Computed values

crystal & symmetry & method & remark & result \\
\hline
Gd$_3$O$_4$F & I$\bar{4}$m2 & r2SCAN & the magnetic order is undecided & largest atomic moment 6.87 μB; magnetisation 0.63 T; lead of parallel spins over the best other order -4 meV per magnetic atom \\
Ag(100)|MgO|NiO|ZnO at −0.3% strain & - & PBE & - & work function 3.54 eV; ordering energy 208 meV; work of separation 0.403 J/m² \\
Li3AgTe2 & I-42d & HSE06 & - & calculated band gap 2.70 eV \\
Pb3O2Se & Cm & r2SCAN & - & net magnetic moment 0.00 μB/atom \\